tetragonal SnPt₂Sc in No. 139
functional: TM
computed bandgap energy: 0.0 eV

cubic CaMg₃ in No. 221
functional: PET-OMAD-S (machine-learned potential)
remark: without LO-TO splitting
highest phonon wavenumber at q = 0 (without LO–TO splitting): 221 1/cm

monoclinic TlRb₂Gd₃S₆ in No. 12
functional: HSE06 hybrid DFT
K0: 44 GPa

Si5Sn in I-4m2
functional: vdW-DF3-opt2
remark: doubtful: the gap is so narrow that the bands may be inverted
harmonic average of the effective mass of holes over crystal directions: 0.183 m_e

SnGe3SSe3 in R3m
functional: PET-OMat-S (machine-learned potential)
lowest zone-center optical phonon frequency (negative if imaginary): 43.35 1/cm

Ga3AlP2Sb2 in R3m, -1.2% uniaxial strain along [11-20]
functional: PET-OMAD-S (machine-learned potential)
remark: without LO-TO splitting
highest phonon wavenumber at q = 0 (without LO–TO splitting): 415 1/cm

orthorhombic ZnAuCsSe₂ in No. 67
functional: r2SCAN meta-GGA
atomic volume: 29 Å3/atom

Sn2PtS3Se3 in Cm, +2% biaxial strain in the (001) plane
functional: r2SCAN+rVV10
lowest zone-center optical phonon frequency (negative if imaginary): 56.31 1/cm